{"compound": "Nb2Se", "space_group": "C2/m", "method": "hybrid DFT (HSE06)", "density of states within about 0.4 eV of the Fermi level [states/eV per atom]": 0.460}